First-principles data

## trigonal Cd6S2SeTe3 (P3m1)
HSE06 results
calculated band gap: 0.88 eV

## Ni3Sn4 (C2/m)
HSEsol results
calculated band gap: 0.00 eV
experiment: band gap 0 eV (metallic, no gap)

## orthorhombic Pd4Ni2Ge3 (Amm2), -1% biaxial strain parallel to (001)
PBEsol results
calculated band gap: 0.00 eV

## trigonal Al2Cu3CoHf2 (P3m1), uniaxial [11-20] strain of +0.8%
r²SCAN results
calculated band gap: 0.00 eV

## CuInF4 (P-43m), at 4 GPa
HSE06 results
calculated band gap: 0.63 eV

## hexagonal V2La (P6/mmm)
PBEsol+DMFT results
remark: not the ground state
calculated band gap: 0.00 eV

## tetragonal NiLaAs2 (P4/nmm), +2% (001) biaxial strain, out-of-plane dimension fixed
HSE06 results
calculated band gap: 0.00 eV

## stannite SnHgCu2Se4, +2% (001) biaxial strain, out-of-plane dimension fixed
HSE06 results
calculated band gap: 0.21 eV
experiment: unstrained SnHgCu2Se4 (stannite, I-42m): band gap 0.17 eV (300 K, direct)

## tetragonal SnAg3Pt12 (P4/mmm), fixed Ni12Ag3Sn cell
TM results
calculated band gap: 0.00 eV

## triclinic C8H6F3NO (P-1), P = 1.5 GPa
B3PW91 results
calculated band gap: 4.71 eV

## tetragonal Sn2AuAgPd4 (P4/nmm)
LDA results
calculated band gap: 0.00 eV

## orthorhombic Ni2Se3 (Cmcm)
r²SCAN+rVV10 results
calculated band gap: 0.38 eV

## trigonal Sn3CuAg8 (P3m1), P = 2 GPa
OFR2 results
calculated band gap: 0.00 eV

## Sc2GeAt2 (R-3m)
HSE06+D3(BJ) results
calculated band gap: 0.41 eV

## CdS (R3m), at 1.5 GPa
r²SCANh results
calculated band gap: 2.24 eV
experiment: CdS (hexagonal (greenockite)) at ambient pressure: band gap 2.42 eV (direct)

## CdZn5SSe5 (P3m1), -2.4% uniaxial strain along [11-20]
HSE06 results
calculated band gap: 2.22 eV

## MnRh3Ga2 (P-3m1), spins parallel
OFR2 results
calculated band gap: 0.00 eV

## tetragonal Co2CaGe2 (I4/mmm), fixed GdCo2Ge2 cell
MS0 results
calculated band gap: 0.00 eV

## monoclinic BiP (C2/m), P = 0.5 GPa
PBEsol results
calculated band gap: 0.00 eV

## trigonal ordered Mg0.25Zn0.75S0.75Te0.25 (P3m1), +6.75% shear deformation between [0001] and [1-100]
PBEsol0 results
calculated band gap: 1.91 eV

## CrMoN2 (P4/mmm)
HSE03 results
remark: doubtful
calculated band gap: 0.00 eV

## tetragonal RuPdCaGe2 (I-4m2)
PBEsol+SOC results
calculated band gap: 0.00 eV

## C7H4BrNS (P21), at 3 GPa
r²SCAN+rVV10 results
calculated band gap: 2.45 eV

## trigonal Al2TaHf3C2 (P-3m1), P-3m1 ordering, 0% unlike pairs
v2-sregTM results
calculated band gap: 0.00 eV

## trigonal Sn3Hf2S6Se4 (P3m1), P = 2 GPa
HSE06+D3 results
calculated band gap: 1.32 eV

## orthorhombic PdAg2O2 (Immm)
HSE06 results
calculated band gap: 1.07 eV

## cubic TiBa3O5 (P-43m)
HSE06 results
calculated band gap: 3.65 eV

## triclinic C4H4GaI3N2 (P-1), -3.6% biaxial strain parallel to (010)
optB86b-vdW results
calculated band gap: 2.08 eV

## tetragonal CdFe2Ti (P4/mmm)
PBEsol results
remark: doubtful
calculated band gap: 0.00 eV

## hexagonal AgCuSi4N6 (P-6m2)
HSE06 results
calculated band gap: 0.85 eV

## monoclinic Fe2Na6O5 (Cm)
r²SCAN results
calculated band gap: 1.62 eV

## tetragonal Zr4N5 (I4/m), -0.8% biaxial strain parallel to (001)
MS0 results
calculated band gap: 0.00 eV